{"compound": "bare α-Al2O3(1-102)", "system": "recoil ejection of O from the surface, primary knock-on atom O in the topmost position, 3 O–Al bonds to the slab, directed along the normal toward vacuum, 1.22 nm² cell, 0 K", "method": "r²SCAN", "mean length of its O-Al bonds to the surface (before the kick) [Å]": 1.84, "initial Bader charge of the O recoil atom [e]": -1.64, "mean partial charge from Bader analysis on the aluminum attached to it before momentum transfer [e]": 2.49}